Simulation summary

| formula | space group | functional | E_form [eV atom⁻¹] |
|---|---|---|---|
| Ti11Rh9Pt4 | Cmmm | DFT-r2SCAN | -0.8 |
| CoFe₅ | #10 | DFT-r2SCAN | -0.1 |
| Re₂Ce₂Si₂C | #12 | DFT-r2SCAN | -0.6 |
| C₅H₆Cl₂GaN | #2 | r2SCAN+rVV10 | -0.3 |
| Pt₂HfScSr | #119 | DFT-r2SCAN | -1.0 |
| V₂Li₆OF₁₁ | #1 | r2SCAN+U | -3.1 |
| In₂Pd₄Ca₃ | #12 | DFT-r2SCAN | -0.7 |
| RbKTl2Pb2 | P4mm | DFT-r2SCAN | -0.2 |
| Tl3CrNp3Se8 | R-3m | r2SCAN+rVV10 | -1.2 |
| Bi₂Sr₄N | #139 | r2SCAN+rVV10 | -1.0 |
| BaCaAs2O7 | P-1 | DFT-r2SCAN | -2.3 |
| MnAgHF₆ | #1 | r2SCAN+U | -2.0 |